According to harmonic transition-state theory on r2SCAN+rVV10//rev-vdW-DF2, the reaction Ru(chd)(CO)3* + O* → Ru(CO)3* + cyclo[CH(O)CH2CH2CHCHCH]* on Ru(0001) precovered with 5.0 O per nm² (1.59 nm² cell, chd: 1,3-cyclohexadiene) (remark: the same calculation in rev-vdW-DF2 missed its lab check on clean surfaces' barriers; the layer rearranges into a higher form than its reference, and a lower one may exist; only an estimate, as no saddle converged; may be too fast, as any rise to the separated fragments isn't counted) has a log10 of the forward rate constant in s⁻¹ (200 °C, per site at unit coverages) of -17.7, a log10 of the forward rate constant in s⁻¹ (300 °C, per site at unit coverages) of -12.2 and a log10 of the forward rate constant in s⁻¹ (400 °C, per site at unit coverages) of -8.3.